{"formula": "CaRuPtSi2", "sg": "I-4m2, #119", "case": "aluminum replacing silicon, substituted fraction x = 1/10", "xc": "DFT-PBEsol", "substitution energy [eV]": 0.64}
{"formula": "Mg2Zn2SnSiO8", "sg": "C2/m", "xc": "DFT-PBEsol", "remark": "doubtful", "direction-averaged hole mass mh (harmonic mean) [m₀]": 1.463}
{"formula": "AgNCS", "sg": "P2_1/m, #11", "xc": "DFT (LDA)", "effective mass of electrons [m₀]": 0.55}
{"formula": "Fr2Se3", "sg": "Cc, #9", "case": "neutral francium vacancy (7-fold site), 30-site supercell, μ_Se at the Se-rich limit", "xc": "DFT-PBEsol", "formation energy [eV]": 0.69}
{"formula": "Th2N2Se (11-20) surface", "sg": "P-3m1, #164", "case": "4.0 Å slab", "xc": "DFT-HSE06", "average nearest-neighbor distance [Å]": 2.358, "separation of the film's two opposite outermost atomic planes [Å]": 2.245, "minimum interatomic distance [Å]": 2.178}
{"formula": "Ti2Ta5Nb", "sg": "I4/mmm", "case": "neutral Ta-on-Ti antisite, 32-atom cell", "xc": "HISS", "near-Fermi-level density of states (DOS, window half-width ≈ 0.4 eV) [states/eV per atom]": 1.156}
{"formula": "Ni2CuAgSn2", "sg": "Amm2", "xc": "PBEsol+DMFT", "largest long-lived d-shell local moment in the paramagnetic state [μ_B]": 0.052, "highest instantaneous on-site magnetic moment of the d electrons [μ_B]": 0.946, "m*/m_band": 1.176}
{"formula": "ordered Ag3Ta0.5Nb0.5S4", "sg": "P-4m2, #115", "case": "neutral sulfur vacancy (next to 3 Ag and 1 Nb), 32-atom supercell, elemental reference states", "xc": "DFT-HSE06", "remark": "doubtful: it includes the strain energy of another functional's geometry", "formation energy [eV]": 2.49}
{"formula": "ordered Mg0.5Cd0.5S0.75Se0.25", "sg": "P3m1, #156", "xc": "evGW@r2SCAN", "computed largest spacing between adjacent energy levels near the Fermi level [eV]": 2.765, "computed occupied-unoccupied gap [eV]": 2.765}
{"formula": "Au2In", "case": "(101) surface slab, ~9 Å thick", "xc": "DFT-HSE06", "computed energy gap [eV]": 0.00}
{"formula": "Al6P5As", "sg": "C222, #21", "xc": "DFT (LDA)", "computed largest spacing between adjacent energy levels near the Fermi level [eV]": 1.370, "computed occupied-unoccupied gap [eV]": 1.370}
{"formula": "TaMn2Ge (110) surface", "sg": "Fm-3m, #225", "case": "4.2 Å slab", "xc": "DFT-r2SCAN", "average nearest-neighbor distance [Å]": 2.576, "separation of the film's two opposite outermost atomic planes [Å]": 2.381, "minimum interatomic distance [Å]": 2.564}
{"formula": "VWSn", "sg": "I4/mmm", "case": "(110) surface, 8.9 Å film", "xc": "DFT-HSE06", "remark": "doubtful", "workfunction [eV]": 4.74}
{"formula": "TaRh", "case": "(001) surface slab, thickness ≈ 11 Å, indexed as {0001} in the underlying hexagonal cell, Cu substituted for the outermost Rh", "xc": "DFT-HSE06", "remark": "doubtful: the cells may differ in a second way, such as a distortion that only some of them made, so their differences needn't come from the stated change", "near-Fermi-level density of states (DOS, window half-width ≈ 0.2 eV) [states/eV per atom]": 0.763}
{"formula": "TiTa2Ge6 (001) surface", "sg": "C222, #21", "case": "13.5 Å slab", "xc": "DFT-PBEsol", "workfunction [eV]": 4.33}
{"formula": "AuAl8 (001) surface", "sg": "I4/mmm, #139", "case": "6.0 Å slab", "xc": "DFT (LDA)", "remark": "doubtful: it includes the strain energy of another functional's geometry", "surface energy per unit area [J/m^2]": 1.11}
{"formula": "Sc2SiS", "case": "(11-20) film, about 7 Å thick ({110} on the underlying cubic axes)", "xc": "DFT-HSE06", "near-Fermi-level density of states (DOS, window half-width ≈ 0.2 eV) [states/eV per atom]": 0.321}
{"formula": "Si3Ge2Sn (100) surface", "sg": "I-4m2, #119", "case": "H-terminated 4.0 Å slab", "xc": "DFT-HSE06", "distance between the slab's top and bottom atomic planes, not counting H [Å]": 2.216, "closest contact distance among atoms other than hydrogen [Å]": 2.344}
{"formula": "SnGe2Si3C2", "sg": "Cm", "xc": "MACE-MPA-0 (machine-learned potential)", "remark": "doubtful: it relaxed to a cell whose proportions differ from the given one's by over 8%", "GH [GPa]": 29.30, "Hill Young's modulus EH [GPa]": 79.85, "maximum zone-centre phonon frequency ω_max of the modelled cell [1/cm]": 536.9, "formation energy referenced to the Pmm2 phases of Ge3Si3C2 and Sn3Si3C2 [meV per atom]": 18.21, "Poisson's ratio (Hill)": 0.363, "empirically estimated Vickers hardness [GPa]": 4.424}
{"formula": "SrMgCu2", "sg": "P63/mmc", "case": "neutral Cu-on-Mg antisite, 32-atom cell, from the pure elements", "xc": "DFT-r2SCAN", "formation energy [eV]": 0.14}
{"formula": "CrSeBr", "sg": "P3m1, #156", "xc": "rVV10", "direction-averaged hole mass mh (harmonic mean) [m₀]": 1.157, "GH [GPa]": 17.48, "Hill Young's modulus EH [GPa]": 44.62, "single-crystal elastic constant C11 [GPa]": 95.83, "single-crystal elastic constant C12 [GPa]": 25.58, "single-crystal elastic constant C13 [GPa]": 14.84}
{"formula": "PdSnSe3", "case": "phosphorus replacing selenium (next to 3 Pd) in a sheet, substituted fraction x = 1/12", "xc": "DFT-HSE06", "workfunction [eV]": 5.42}
{"formula": "BiAsS3", "sg": "Pnma, #62", "xc": "DFT-PBEsol", "E_form [eV/atom]": -0.27}
{"formula": "6R-TaSe2", "case": "lead replacing tantalum (site 2 of 2), substituted fraction x = 1/8", "xc": "rVV10", "substitution energy [eV]": 3.33}